Computed values

When Ta2Nb7 (C2/m) is calculated with DFT (PBEsol), the bulk modulus K is 187 GPa.